Computed values

r²SCAN gives a pair of substitutional iridium (replacing copper) and interstitial carbon atoms in copper [Fm-3m] (1.89 Å pair in a 108-site cell, 4 host atoms common to both first shells, C–Cu coordination number 5) a minimum C-Cu distance of 1.90 Å.